DFT results

Compound & Case & Functional & Remark & Result \\
\hline
the gas-phase dissociative ionization e⁻ + 2-C4F8 → CF3CFCFCF2⁺ + F + 2 e⁻ & parent molecule: (E)-octafluoro-2-butene & r2SCAN-D4//ωB97X-D3(BJ) & - & thermochemical threshold E_th(0 K) 13.01 eV \\
vacuum-separated ZrO2 (110) slab containing 2 cation planes and constructed from the tetragonal structure (space group P42/nmc) & lattice allowed to relax in the film plane, symmetry kept fixed, areas evaluated as cut, nothing adsorbed, axes of the 3.6 × 3.6 × 5.2 Å cell & r2SCAN on r2SCAN+rVV10 geometries & not checked against measurements & parent bulk phase energy with the monoclinic (P21/c) bulk set to zero 79.8 meV per cation \\
Al2O3 on (0001)-oriented Al0.25Ga0.75N & Al atom (bonded to 4 O at 1.69 to 1.79 Å; 4.5 Å into the amorphous Al2O3 from the interface at the Ga face (0001) of Al0.25Ga0.75N) in a stack & HSE06 ΔSCF & atoms' shifts narrowly missed their lab check; one small model of the interface; the glass has partly ordered; the frozen core made Al's shifts 12% off in test molecules; includes this model's interface dipole & Al 2p binding energy shift relative to the average inside the Al0.25Ga0.75N layer 0.62 eV \\
rock-salt MgO with 4 Be for Mg in 16 formula units & one quasi-random cell, (111) film at -2% biaxial strain, space group P1 & r2SCAN+rVV10 & not checked against measurements; for one orientation of the dopants & CN_eff(Mg) 5.8; max. Mg displacement from ideal site 0.17 Å; max. O displacement from ideal site 0.36 Å \\
pair of neutral P and Sb atoms in vacuum & lowest electronic state found, classical scattering, repulsive part of the potential, vs. center-of-mass energy & scalar-relativistic LDA & not checked against measurements & diffusion cross-section Q⁽¹⁾ at E = 100 eV 4.10 Å²; diffusion cross-section Q⁽¹⁾ at E = 300 eV 2.45 Å²; diffusion cross-section Q⁽¹⁾ at E = 1000 eV 1.28 Å² \\
O2 at the S site of a free-standing CdI2-type (1T) HfS2 monolayer & - & DFT-HSE06 & the carrier is lower when delocalised; the same atoms are lower as another defect; one charge is never the lowest in HSE06 (negative U); a charge is only barely stable; such values missed their lab check & charge-state transition level (+2/+1) referenced to the VBM 0.28 eV; charge-state transition level (+2/+1) under the CBM 1.90 eV; Fermi-level position of the +2/+1 charge-state transition, with the vacuum level as zero -6.77 eV \\
Si3H8* on Si-terminated IrSi(011) (setting with b < a < c) & - & detailed balance with unit sticking on rev-vdW-DF2 & this method missed its lab check on binding energies; some starts fell apart, so it may be short-lived & common logarithm of the desorption rate coefficient k_des in s⁻¹ at 200 °C 10.8; common logarithm of the desorption rate coefficient k_des in s⁻¹ at 300 °C 11.8; common logarithm of the desorption rate coefficient k_des in s⁻¹ at 400 °C 12.4 \\
bare TiN(100) & reaction W(CO)6 → W(CO)5* + CO* at a full inhibitor layer of butanethiol (bound by BuSH → C4H9S* + ½ H2; 5.6 per nm²), less one molecule per cell,, 1.78 nm² cell, gas at 10 Pa & transition-state theory on rev-vdW-DF2//r2SCAN+rVV10 & not checked against measurements; an unconfirmed saddle; other bonds change too; the reference layer relaxed to a lower form; with estimated vibrations & log k_b (base 10, backward reaction, s⁻¹) at 250 °C 0.2 \\